[r2SCAN+rVV10] (10-14)-oriented rhombohedral NaLu2CuSe4 surface (R3m): surface energy = 0.65 J/m2
[r2SCAN] Pt4InSn3 (P63/mmc), (11-20) surface: surface energy = 1.17 J/m2
[r2SCAN] (110)-oriented tetragonal LaNiSi surface (I4_1md), no spin: surface energy = 1.19 J/m2
[PBEsol] (010)-oriented orthorhombic Ti8SnO surface (C222_1): surface energy = 1.86 J/m2
[r2SCAN] HfZr2O6 (Pbca), (110) surface: surface energy = 1.65 J/m2
[r2SCAN+rVV10] (001)-oriented tetragonal Mg29In2Te32 surface (P-42m): surface energy = 0.72 J/m2
[r2SCAN] (10-14)-oriented rhombohedral Ba2InPaO6 surface (R-3): surface energy = 1.15 J/m2
[r2SCAN+rVV10] (10-11)-oriented rhombohedral KNbSe2 surface (R3m) (remark: may be polar): surface energy = 0.79 J/m2
[r2SCAN] (100)-oriented cubic Pb2CoTaO6 surface (Fm-3m), no spin: surface energy = 0.97 J/m2
[r2SCAN+rVV10] (211)-oriented cubic Sb3TeSe3 surface (I-43m): surface energy = 0.26 J/m2
[r2SCAN] (130)-oriented tetragonal SnSi9 surface (I-4): surface energy = 1.43 J/m2
[r2SCAN] (10-14)-oriented rhombohedral Sr2AuO2Cl surface (R-3m): surface energy = 0.54 J/m2
[r2SCAN+rVV10] (101)-oriented tetragonal CsSn2Br5 surface (I4/mcm): surface energy = 0.21 J/m2
[r2SCAN] (001)-oriented tetragonal VNi4Cu2Pb surface (I-4m2), no spin: surface energy = 0.26 J/m2
[r2SCAN] Ag3CdAl2 (P3m1), (10-10) surface: surface energy = 0.79 J/m2
[r2SCAN+rVV10] LiGe10MoTe8Se4 (Cm), (001) surface: surface energy = 0.48 J/m2